PtAl4 (space group Ccce); PET-OMat-S (machine-learned potential); volume 17.8 Å³ per atom
Ca2H3NO6 (space group P-62m); r2SCAN; volume 9.6 Å³ per atom
MoFeCo2P2 (space group P-62m), +3% [0001] uniaxial strain; PBE; volume 11.7 Å³ per atom
CaLaTi2O6 (space group Fm-3m), at 6 GPa; SevenNet-0 (machine-learned potential); volume 11.7 Å³ per atom